DFT results

Within HSE06, a neutral Pt-on-Al antisite in Ta2PtAl3 (R-3m) (24-atom cell, from the pure elements) (remark: doubtful: it includes the strain energy of another functional's geometry) is found to have a formation enthalpy of -0.1 eV. V_Ni× (next to 12 Co) in intermetallic MnCo5Ni2 (P4/mmm) (32-atom supercell, referenced to the pure elements) was studied in r2SCAN, where its formation enthalpy equals 1.6 eV. Within MACE-MPA-0 (machine-learned potential), a neutral H interstitial in Sc4CSb2 (I4/mmm) (35-atom cell, from the pure elements) is found to have a formation enthalpy of 0.4 eV. A neutral N-on-Ga antisite (site 2 of 3) in InGa5Al2N8 (C222) (32-atom cell, from the pure elements) was studied in r2SCAN, where its formation enthalpy equals 7.4 eV. Within vdW-DF2, As_Al× (site 1 of 3) in Al1 As1 Ga1 Sb1 (P1) (36-atom supercell, referenced to the pure elements) (remark: doubtful: it includes the strain energy of another functional's geometry) is found to have a formation enthalpy of 2.4 eV. Vac_S× (site 6 of 10) in V3S5 (vanadium sulfide) (P1) (V-rich limit, 32-atom supercell) was studied in PBEsol, where its formation enthalpy equals 0.6 eV. Within r2SCAN, Si_i× in BaPd6Si4 (barium palladium silicide) (P-6m2) (33-atom supercell, referenced to the pure elements) is found to have a formation enthalpy of 2.0 eV. Within MACE-MPA-0 (machine-learned potential), a neutral Ba vacancy in Ba2YbBiO6 (R-3) (30-atom cell, from the pure elements) is found to have a formation enthalpy of 8.8 eV. V_Si× (site 3 of 5) in Ge1 Si2 (P-4m2) (Si-rich limit, 48-atom supercell) was studied in PBEsol, where its formation enthalpy equals 2.8 eV. V_S× (site 4 of 6) in Mo2SnS6 (molybdenum tin sulfide) (P3m1) (36-atom supercell, referenced to the pure elements) was studied in r2SCAN+rVV10, where its formation enthalpy equals 3.7 eV. V_La× (14-fold site) in intermetallic La5Zn2Sn (I4/mcm) (32-atom supercell, referenced to the pure elements) was studied in PET-OMat-S (machine-learned potential), where its formation enthalpy equals 1.3 eV. Within HSE06, a neutral Al vacancy in GaAlS3 (Pnma) (40-atom cell, from the pure elements) (remark: doubtful: it includes the strain energy of another functional's geometry) is found to have a formation enthalpy of 5.4 eV.